formula & symmetry & system & method & remark & result \\
\hline
Rb2IrF6 & Fm-3m & neutral Rb vacancy, 36-atom cell & MVS & doubtful: the average over energy may be far from the value at the Fermi level itself, and can even change the other way & electronic density of states near the Fermi level (within about 0.4 eV) 0.338 states/eV per atom; spin polarisation near the Fermi level -85.92 % \\
InCa$_6$O$_8$ & Fm-3m & - & LDA & - & electronic density of states near the Fermi level (within about 0.4 eV) 0.624 states/eV per atom \\
Ga$_7$Pt$_4$Sr$_3$ & P-1 & Zn$_{Pt}$ defect (5-fold site), 1/8 substitution & r2SCAN & - & electronic density of states near the Fermi level (within about 0.4 eV) 0.403 states/eV per atom \\
IrMgP & Pnma & neutral P$_{Mg}$ defect, 24-atom simulation cell & r2SCAN & - & electronic density of states near the Fermi level (within about 0.4 eV) 0.322 states/eV per atom \\
Nb2WSe2Te4 & P3m1 & neutral Nb vacancy (site 2 of 2), 36-atom cell & r2SCAN & - & electronic density of states near the Fermi level (within about 0.4 eV) 0.449 states/eV per atom \\
Sn$_5$Cu$_4$Au$_2$Pd & P3m1 & neutral Pd$_{Cu}$ defect (site 3 of 4), 36-atom simulation cell & r2SCAN & - & electronic density of states near the Fermi level (within about 0.4 eV) 0.401 states/eV per atom \\
Co$_7$Rh & P-6m2 & Ir$_{Co}$ defect (site 1 of 3), 1/21 substitution & r2SCAN & - & electronic density of states near the Fermi level (within about 0.4 eV) 0.819 states/eV per atom; spin polarisation near the Fermi level -61.41 %; total spin magnetic moment of the cell 39.27 μB; largest on-site spin moment 1.887 μB \\
LaCo2 & Fd-3m & - & PBEsol & - & electronic density of states near the Fermi level (within about 0.4 eV) 1.472 states/eV per atom; largest on-site spin moment 0.203 μB \\
cubic dititanium carbide & - & P$_{C}$ defect, with 25% phosphorus & PBEsol & - & electronic density of states near the Fermi level (within about 0.4 eV) 0.755 states/eV per atom \\
SnPt$_6$Ti & P4/mmm & neutral V$_{Ti}$ defect, 32-atom simulation cell & r2SCAN & - & electronic density of states near the Fermi level (within about 0.4 eV) 0.507 states/eV per atom \\
AuCu5 & Cmmm & neutral Cu vacancy (site 1 of 3), 36-atom cell & HSE06 & - & electronic density of states near the Fermi level (within about 0.4 eV) 0.226 states/eV per atom \\
PbO$_2$ (plumbic oxide) & Pnma & Cd$_{Pb}$ defect, 1/8 substitution & HSE06 & - & electronic density of states near the Fermi level (within about 0.4 eV) 0.535 states/eV per atom \\
TaHf$_2$ScC$_4$ & P2/m & neutral Sc$_{Ta}$ defect, 32-atom simulation cell & r2SCAN+rVV10 & - & electronic density of states near the Fermi level (within about 0.4 eV) 0.208 states/eV per atom \\
Bi$_2$Pb$_2$KCs & Cm & Sn$_{Bi}$ defect, 1/12 substitution & SOGGA & - & electronic density of states near the Fermi level (within about 0.4 eV) 0.221 states/eV per atom \\
AuPd$_2$Zr & I4/mmm & - & r2SCAN+SOC & - & electronic density of states near the Fermi level (within about 0.4 eV) 0.329 states/eV per atom \\
Nb5Ru & P4/mmm & neutral Ru vacancy, 24-atom cell & PBEsol & - & electronic density of states near the Fermi level (within about 0.4 eV) 0.974 states/eV per atom \\